Calculated properties

We ran r²SCAN+rVV10 on CuAlSn2P4 [I-42m] and found that its ρ is 4.30 g/cm^3 and its cohesive energy (E_coh) is 3.90 eV atom⁻¹.

When TbCoN2 [P4/mmm, tetragonal] is calculated with DFT-r2SCAN (remark: 4f moments left out; the magnetic order is undecided), the largest atom-resolved magnetic moment is 1.45 μ_B, the J_s is 0.00 T, the abs((N_↑ − N_↓)/(N_↑ + N_↓)) at E_F is 0.0 % and the magnetic energy difference ΔE = E_other − E_FM (lowest-energy other order) is -5 meV per magnetic atom.